Calculated properties

At the DD-RSH-CAM level, the point defect Mn<sub>Ge</sub> in Ge (remark: an unsure finite-size correction; not converged with the cell's size; spin-orbit coupling matters here, and is left out; less sure for a partly filled d or f shell; this method missed its lab check) shows an ε(0/-) − E<sub>v</sub> of 0.07 eV and an E<sub>c</sub> − ε(0/-) of 0.64 eV. In experiments on Ge (Fd-3m), the defect level above the valence band is 0.16 eV (for Mn, 300 K, acceptor) and the defect level below the conduction band is 0.37 eV (for Mn, acceptor, Hall and photoconductivity).